DFT-r2SCAN gives HfLiAs₂ (R3̄m, No. 166) (no spin) a ΔHf of -0.80 eV atom⁻¹.
In experiments on Te3Cl2 (P21/c), the formation enthalpy is -154.14 kJ/mol (298.15 K, e.m.f.). r2SCAN+rVV10 gives tritellurium dichloride (P2₁/c, No. 14) a ΔHf of -0.36 eV atom⁻¹.
DFT-r2SCAN predicts that YAsOSe₂ (P2₁/m, No. 11) has a ΔHf of -1.77 eV atom⁻¹.
DFT-r2SCAN predicts that LaAuGe (P213) has a ΔHf of -0.83 eV atom⁻¹.
r2SCAN+rVV10 gives BaRa₃Ge₂ (P2₁/m, No. 11) a ΔHf of -0.53 eV atom⁻¹.
r2SCAN+U+rVV10 gives VCoO₄ (Cmcm, No. 63) a ΔHf of -1.79 eV atom⁻¹.
DFT-r2SCAN gives SnNi₃Zr₃Ge₂ (I4̄m2, No. 119) (no spin) a ΔHf of -0.80 eV atom⁻¹.
r2SCAN+U gives AlNiO₂ (R3̄m, No. 166) a ΔHf of -2.19 eV atom⁻¹.
r2SCAN+U predicts that CrPdKF₆ (R3̄m, No. 166) has a ΔHf of -2.48 eV atom⁻¹.
DFT-r2SCAN gives Pb₃Pd (Cmce, No. 64) a ΔHf of -0.18 eV atom⁻¹.
DFT-r2SCAN predicts that Li3MgCd2P3 (I-4m2) has a ΔHf of -0.68 eV atom⁻¹.
DFT-HSE06 predicts that LuNaO₂ (R3̄m, No. 166) has a ΔHf of -2.88 eV atom⁻¹.
r2SCAN+rVV10 predicts that Si₉O₂₀H₄ (I4̄, No. 82) has a ΔHf of -2.66 eV atom⁻¹.
DFT-r2SCAN gives NbHfLuO₆ (P2₁, No. 4) a ΔHf of -3.47 eV atom⁻¹.
r2SCAN+rVV10 gives monobromosilane (Cmc2₁, No. 36) a ΔHf of -0.24 eV atom⁻¹.
DFT-r2SCAN predicts that SnBeCs₂ (Cmcm, No. 63) (no spin) has a ΔHf of -0.04 eV atom⁻¹.
DFT-r2SCAN predicts that BiPtEu (P6₃mc, No. 186) has a ΔHf of -0.87 eV atom⁻¹.
DFT-r2SCAN gives Pt₂LaKS₆ (C2/m, No. 12) a ΔHf of -1.04 eV atom⁻¹.
In the lab, Mg(ClO4)2·2H2O (C2/m) shows a formation enthalpy of -1216.3 kJ/mol for Mg(ClO4)2(H2O)2, or -0.74154 eV/atom. r2SCAN+rVV10 predicts that Mg(ClO₄)₂·2H₂O (C2/m, No. 12) has a ΔHf of -0.79 eV atom⁻¹.
DFT-r2SCAN gives EuRu2Ge2 (I4/mmm) a ΔHf of -0.61 eV atom⁻¹.
DFT-r2SCAN predicts that Fe₃MnSi₂ (P3̄m1, No. 164) has a ΔHf of -0.21 eV atom⁻¹.
r2SCAN+D4 gives P₃N₃Br₄Cl₄ (Cm, No. 8) a ΔHf of -0.53 eV atom⁻¹.
r2SCAN+rVV10 predicts that zinc hydroxide fluoride (Pnma, No. 62) has a ΔHf of -1.85 eV atom⁻¹.
DFT-PBE gives ordered Ba₀.₅Sr₀.₅O₃ (Pm3̄, No. 200) a ΔHf of -1.40 eV atom⁻¹.